Simulation summary

BaCuF4 (Cmc21) / PBEsol+U (remark: without LO-TO splitting) / highest-frequency Γ mode without LO–TO splitting: 531 cm-1
scheelite-type MoPbO4 / r2SCAN / electronic contribution to the dielectric constant: 4.91 / frequency of the lowest-lying optic mode at the zone centre: 60 cm-1 / highest zone-centre phonon wavenumber with the longitudinal-optical (LO) correction: 893 cm-1
MoRbO3 (Pm-3m, cubic) / r²SCAN, from the optical spectrum / ωp,intra: 4.95 eV
CdTiS3 (I-42d) / r2SCAN / formation energy: -1.1 eV per atom
LiLaGeS4 (P21) / r2SCAN / mean atomic volume: 25 Å³/atom
Be2B3 (R-3m, rhombohedral) / r²SCAN+rVV10 / formation energy: 0.0 eV per atom
skippenite (Bi2TeSe2) (R-3m) / rev-vdW-DF2 / net magnetization: 0.0 μB per atom
Al5CoY (P4/mmm, tetragonal) / phonons alone in PBEsol, at 300 K / 300 K mean free path of conduction electrons: 17.7 nm